Within HSE, Mn$_8$GaGe$_3$ (space group Amm2) (remark: doubtful: it includes the strain energy of another functional's geometry) is found to have a mixing energy relative to Mn$_2$Ge and Mn$_2$Ga in the I4/mmm structure of -15.44 meV atom⁻¹.